First-principles data

1. the reaction CH2CCH2* → CH2CCH* + H* on Ru(10-11): RPBE//rev-vdW-DF2 (remark: not checked against measurements) ΔE of reaction with adsorbates at infinite separation -0.48 eV
2. cobalt in Fm-3m, No. 225, bound vacancy–boron pair, ferromagnetic, B next to 12 Co: r²SCAN on rescaled RPBE geometries (remark: not checked against measurements; this functional tends to overestimate metals' moments) interstitial B–vacancy binding energy without zero-point correction (positive = attractive) 1.59 eV, ZPE-corrected binding energy E_b between interstitial B and the vacancy (RPBE ZPE, positive when binding is favourable) 1.69 eV
3. aqueous cleavage of the Si-O bond of Si(OH)2F-OSi(OH)3 (a cluster model of SiO2) by water (helped by NH4⁺), 3 further explicit waters, etchant at 1 mol/L, associative path: PBE0-D3(BJ)/SMD//B3LYP-D4 (remark: this method missed its lab check) G(reactant complex) − G(separated reactants) at 25 °C -0.2 kJ/mol, first transition-state free energy referenced to the reactants at infinite separation (silicon–oxygen bond formation, 25 °C) 42.3 kJ/mol, G_rel of the 1st intermediate (adduct, T = 25 °C, referenced to separated reactants) 33.6 kJ/mol, Gibbs free energy of the second transition state (H transfer) relative to the separated reactants at 25 °C 53.8 kJ/mol, G_rel of intermediate 2 (adduct, 25 °C, reference: reactants at infinite separation) 48.6 kJ/mol, TS3 free energy referenced to the free reactants (H transfer, 25 °C) 55.2 kJ/mol
4. aqueous cleavage of the Sn-O bond of Sn(OH)3-OSn(OH)2CH3 (a cluster model of a tin-oxo resist) by HF with H3O⁺, 3 further explicit waters, etchant at 1 mol/L, its parts already together, a path on which the metal first binds the new group: ωB97M-V/C-PCM//B3LYP-D4 (remark: this method missed its lab check; includes the metal's uptake of water; the metal may hold too few waters; forms with a further bridge, which can be much lower, were left out) G(reactant complex) − G(separated reactants) at 25 °C -88.7 kJ/mol, first transition-state free energy referenced to the reactants at infinite separation (tin–fluorine bond formation, 25 °C) -54.2 kJ/mol, Gibbs energy change at 25 °C from the separated reactants to the first intermediate (bond uncleaved, metal bearing a new group other than water) -121.4 kJ/mol, free energy at 25 °C of the second activated complex (2 hydrogen transfers) relative to the sum of the individual reactant free energies -101.5 kJ/mol, G_rel of intermediate 2 after coordination of a new non-water ligand to the metal and before bond cleavage (25 °C, reference: separated reactants) -117.6 kJ/mol, relative Gibbs energy of TS3 (Sn-O scission, 25 °C, separated reactants = 0) -84.7 kJ/mol
5. AlMe2Cl adsorbed on bare Ge(100), with buckled dimers (p(2×2)), coverage 0.78 per nm², intact: RPA@PBEsol//r²SCAN+rVV10 (remark: not checked against measurements; counts from the monomer, though the vapour can be largely dimers; at best metastable, as a reacted form is lower in r2SCAN+rVV10) adsorption energy, defined as E(adsorbate/surface) − E(surface) − E(free adsorbate) -1.28 eV
6. amorphous multicomponent oxide with In, Ga and Zn cations in a mole ratio of 3:1:2, O atom (of a hydroxyl; neighbours In at 2.21 Å (which has 5 O), In at 2.26 Å (6 O), In at 2.37 Å (6 O); H at 0.966 Å; 0.97 Å from the defect) at interstitial H (charge +1; as a hydroxyl; nearest metals Ga at 2.7 Å, In at 2.8 Å, In at 2.8 Å, In at 2.8 Å and Zn at 2.9 Å): LAK on r²SCAN geometries (remark: such values missed their lab check; a learned potential made the glass; includes a lasting rearrangement of the glass) C_Q (e²qQ/h) of ¹⁷O -7.15 MHz, quadrupolar asymmetry parameter η_Q 0.16
7. gas-phase dissociative ionization e⁻ + ZrCl3(NHtBu) → ZrCl3⁺ + NHtBu + 2 e⁻: PBE0-D3(BJ)//ωB97X-D3(BJ) (remark: not checked against measurements) thermodynamic threshold (T = 0 K) 11.90 eV
8. hydrogenated amorphous silicon carbide (SiC:H) with 42% H (modelled as Si40C44H60), reaction Si-CH3 + H2O → Si-OH + CH4 of one molecule with one Si-CH3 bond, at one 1.89 Å bond picked for a low product, with the attacked Si bonded to 3 C and 1 Si, and the leaving C to 3 H and 1 Si at angles of 107°, 107° and 119° to the bond: r²SCAN+rVV10 (remark: barely checked against measurements; the glass is a bond-switching model; probably about 0.2 eV too low, to judge by coupled cluster on molecules) transition-state energy relative to the gas-phase molecule and pristine glass 1.86 eV, reaction barrier measured from the molecule's most stable state beside the bond 1.42 eV
9. α-alumina, vacancy on the Al sublattice, charge +2, spin 3/2, about C1 symmetry, nucleus: O with 1 O at 1.48 Å and 2 Al at 2.07 to 2.08 Å, 2.71 Å from the atom with the most spin: r²SCAN on HSE06 geometries (remark: a lower, rearranged state exists; the state is in doubt) ¹⁷O C_Q -19.9 MHz, net spin within the atom's Voronoi cell 0.099 electrons
10. the gas-phase dissociative electron attachment e⁻ + CdMe → Cd + CH3⁻: r²SCAN-D4//ωB97X-D3(BJ) (remark: not checked against measurements) thermodynamic threshold (T = 0 K) 0.56 eV
11. B-doped zinc-blende Ga0.75Sc0.25N (8.33% of cations replaced), stress-free, one quasi-random Ga32Sc12B4N48 cell: r²SCAN+rVV10 mean net Bader charge of Ga 1.62 e, mean net Bader charge of Sc 1.88 e, mean net Bader charge of B 2.23 e, mean net Bader charge of N -1.74 e
12. amorphous In-Ga-Zn oxide (In:Ga:Zn = 1:3:6), O atom (bonded to 1 Ga and 3 Zn; 2.61 Å from the defect) at interstitial H (charge -1; as H on metal; nearest metals Zn at 1.6 Å, Zn at 1.7 Å, Ga at 2.3 Å, Zn at 2.8 Å and In at 3.1 Å): r2SCAN (remark: such values missed their lab check; a learned potential made the glass; usually not the lowest form at this charge) C_Q (e²qQ/h) of ¹⁷O 2.93 MHz, quadrupolar asymmetry parameter η_Q 0.72
13. SiMe3(NMe2) adsorbed on amorphous SiO2 with 4.1 F per nm², coverage 0.69 per nm², intact: r²SCAN+rVV10 (remark: one small patch, and a learned potential made the glass; the surface is metastable, as it has a lower form) E_def(surface) 0.02 eV, ΔE_def of the adsorbate 0.03 eV, adsorbate-surface interaction energy relative to the deformed fragments -0.71 eV, ΔE_c,nl on adsorption (nonlocal dispersion term) -0.50 eV
14. rutile cell of 8 TiO2 formula units with substitution of 1 Al for Ti and 1 F for O, lowest arrangement found, (001) film at +2% biaxial strain, space group Cm, the ideal rutile cell's axes a ≤ b, single domain at 0 K and fixed strain: PBEsol (remark: the same calculation in r2SCAN+rVV10 missed its lab check; the cell is polar, so this may be a frozen ferroelectric's response; r2SCAN+rVV10 missed a lab check of how strain shifts anatase's soft mode; undoped rutile TiO2 comes out much too soft) out-of-plane ΔP at 1 MV/cm (softer polarity) 16.92 μC cm⁻², energy stored per unit volume at a through-thickness field of 1 MV/cm of the softer polarity 7.14 J/cm³
15. gas-phase electron-impact dissociative ionization Ru(CO)3(PH3) + e⁻ → CO⁺ + Ru(CO)2(PH3) + 2e⁻: B2GP-PLYP-D3(BJ)//ωB97X-D3(BJ) (remark: not checked against measurements) thermodynamic threshold (T = 0 K) 15.96 eV
16. gaseous IrClBr2, name: dibromochloroiridium: binary-encounter-Bethe (BEB) theory on Hartree-Fock orbitals with an ωB97M-V threshold (remark: not checked against measurements; Hartree-Fock's electronic state may differ from DFT's) k_ion (Maxwellian electrons, k_BT = 2 eV) 3.1e-16 m³/s, k_ion (Maxwellian electrons, k_BT = 3 eV) 2.9e-15 m³/s, k_ion (Maxwellian electrons, k_BT = 5 eV) 2e-14 m³/s, k_ion (Maxwellian electrons, k_BT = 10 eV) 1.1e-13 m³/s
17. CH3C/HfSi(210) (Si termination, lattice parameters b < c < a): RPBE//rev-vdW-DF2 (remark: the same calculation in rev-vdW-DF2 missed its lab check) E_f (vs. CH4(g), H2(g)) 2.39 eV
18. clean RuAl(110) surface, surface Al atom (bonded to 6 Ru and 2 Al, and to O of the adsorbate; 0.1 Å above the adsorbate-free surface's top heavy atom) beside intact adsorbed HCOOH, coverage 1.00 per nm²: RPBE ΔSCF on r²SCAN+rVV10 geometries (remark: its lab check passed, but had no case like this; its calibration, in a metal, may not carry over; at best metastable, as a reacted form is lower) Al 2p3/2 core-level binding energy (CLBE, Fermi-level reference, aligned to one measured peak) 72.35 eV
19. A-type lanthanum oxide, pair made of a vacancy on the La sublattice and a H interstitial defect, charge -2: r2SCAN (remark: such values missed their lab check) initial-state ΔBE(O 1s) vs. defect-free crystal (single atom at r = 3.8 Å from defect center) -0.17 eV, initial-state contribution to the O 1s XPS binding-energy shift from the pristine crystal, averaged over 2 atoms 4.1 Å from the defect centre -0.11 eV
20. hafnium silicate in I4_1/amd, No. 141, P-for-Hf substitution: G0W0 from r²SCAN + r²SCAN relaxation energies (remark: the host's gap may be too narrow; not converged with the cell's size; not checked against measurements) (1-/1+) charge transition level above the VBM 2.99 eV, (3-/2-) charge transition level above the VBM 6.67 eV
21. surface reaction SiC(CH3)(NCH3)2(ads) → Me-amd(ads) + Si(ads) on Ir(111), Me-amd: N,N'-dimethylacetamidinate: optB88-vdW//rev-vdW-DF2 (remark: not checked against measurements) ΔE of reaction with adsorbates at infinite separation -2.82 eV
22. monoclinic gallium oxide, pair made of an Al-for-Ga substitution and an O interstitial, charge -1, spin 1/2, on the Ga site with 6 O at a mean 2.00 Å, about C1 symmetry, nucleus: O with 1 Al at 1.81 Å and 2 Ga at 1.88 to 1.93 Å, 2.12 Å from the atom with the most spin: HSE06 (remark: this charge is never the stable one) ¹⁷O principal hyperfine coupling constant (smallest in magnitude) -25.7 MHz, intermediate-magnitude principal value of the ¹⁷O hyperfine tensor -26.7 MHz, oxygen-17 hyperfine interaction tensor eigenvalue farthest from zero -120 MHz, core correction A_1c to the ¹⁷O Fermi-contact hyperfine coupling 25.9 MHz
23. scission of AlH(CH3)F* into AlH(CH3)* and F* on γ-TiAl(110) terminated by Al: optB88-vdW//rev-vdW-DF2 (remark: the same calculation in rev-vdW-DF2 missed its lab check) forward activation barrier from the adsorbed reactant 0.46 eV, apparent activation energy relative to the gas-phase reactant -1.35 eV
24. clean W(110) surface, tetrakis(tert-butoxo)hafnium adsorbed on a full inhibitor layer of (dimethylamino)trimethylsilane (bound by SiMe3(NMe2) → SiC5H14N* + ½ H2; 2.0 per nm²), less one molecule per cell,, 1.48 nm² cell: transition-state theory on rev-vdW-DF2//r²SCAN+rVV10 (remark: not checked against measurements; with estimated vibrations) molecular desorption activation energy from the local Arrhenius slope at 250 °C 1.02 eV, common logarithm of k_des in s⁻¹ for the molecularly adsorbed species leaving intact at 150 °C 8.6, common logarithm of k_des in s⁻¹ for the molecularly adsorbed species leaving intact at 250 °C 11.0, common logarithm of k_des in s⁻¹ for the molecularly adsorbed species leaving intact at 350 °C 12.5
25. NiAs-type IrSn: r2SCAN (remark: not checked against measurements) total EPC strength λ 0.355, transport electron-phonon coupling constant λ_tr along a 0.341, transport electron-phonon coupling strength λ_tr for current along c 0.421, logarithmically averaged phonon energy ħω_log 9.68 meV
26. am-In2O3, O atom (bonded to 4 In; 3.79 Å from the defect) at an O vacancy holding one H (charge +1; as H on metal; the missing O was bonded to 4 In; nearest metals In at 1.8 Å, In at 2.6 Å, In at 2.6 Å, In at 3.6 Å and In at 3.6 Å): HSE06 on r²SCAN geometries (remark: such values missed their lab check; a learned potential made the glass; includes a lasting rearrangement of the glass) C_Q (e²qQ/h) of ¹⁷O 1.94 MHz
27. the gas-phase reaction InH2(NCO) → InH + HNCO: r²SCAN-D4//PBE0-D3(BJ) (remark: not checked against measurements) enthalpy of activation at 298 K (one step) 176.2 kJ/mol
28. TiN(111) with 1 ML NH on the next N sites and adsorbed O2, coverage 1.08 per nm², intact: r²SCAN+rVV10 (remark: not checked against measurements; an idealized termination; a bond of the surface opens) adsorption energy, defined as E(adsorbate/surface) − E(surface) − E(free adsorbate) -1.85 eV
29. InGaZnO4 (amorphous, low density, 5.24 g/cm³), O atom (bonded to 1 In and 2 Zn; 3.47 Å from the defect) at interstitial H (charge +1; as a hydroxyl; nearest metals Zn at 2.4 Å, In at 2.5 Å, In at 2.7 Å, In at 2.7 Å and Zn at 3.6 Å): r2SCAN (remark: such values missed their lab check; a learned potential made the glass) C_Q (e²qQ/h) of ¹⁷O 5.42 MHz, quadrupolar asymmetry parameter η_Q 0.55
30. TS2 of the aqueous Al(OH)F(H2O)-OAl(OH)2(H2O) + HF + H3O⁺ reaction (Al–O cleavage, cluster model of Al2O3), 3 further explicit waters, etchant at 1 mol/L, its parts already together, a path on which the metal first binds the new group; at this point: Al-O breaks: ωB97M-V/SMD//B3LYP-D4 bond order (Wiberg) of the Al–O linkage to the departing fragment 0.09, IAO charge on the central Al atom 1.57 e, IAO charge on the leaving O -0.90 e
31. bare C54-TiSi2(001), reaction Hf(NMe2)4 → Hf(NMe2)3* + NMe2* (Hf(NMe2)4 = tetrakis(dimethylamido)hafnium) at a full inhibitor layer of butanethiol (bound by BuSH → C4H9S* + H*; 5.1 per nm²), 1.57 nm² cell, gas at 10 Pa: transition-state theory on rev-vdW-DF2//r²SCAN+rVV10 (remark: not checked against measurements; a surface atom is drawn up, over an unknown barrier; from a constrained structure, not a true saddle; includes a rearrangement of the surface; other bonds change too; the inhibitors move aside, over an unknown barrier; the slab has a lower form; with estimated vibrations) lg(k/s⁻¹) for the reaction starting from the adsorbed state, 250 °C -27.7
32. hydroxylated (-111) face of monoclinic-phase HfO2 bearing 2.3 terminal and 2.3 bridging OH groups per square nanometer, surface O atom (bonded to 3 Hf, and to Hf of the adsorbate; 1.3 Å below the adsorbate-free surface's top heavy atom) beside the adsorbed product of the step O-Hf(NEt2)3* + H2O → O-Hf(NEt2)2(OH)* + HNEt2 (earlier: Hf(NEt2)4 binds at O-H and loses NEt2 as HNEt2), coverage 0.76 per nm²: PBEsol ΔSCF on r²SCAN+rVV10 geometries (remark: its lab check passed, but had no case like this; the product may have lower forms) binding energy E_b of the oxygen 1s level with respect to the vacuum level of the surface without adsorbates (calibrated to one measured line) 535.21 eV, O 1s BE shift from the substrate signal -0.14 eV